## C5H5Cl3GaN in P21/c, monoclinic
PET-MAD-S 1.6+D3(BJ) (machine-learned potential) results
shear modulus (VRH average): 4.51 GPa
Young's modulus E in the Hill approximation: 11.62 GPa
ν_VRH: 0.288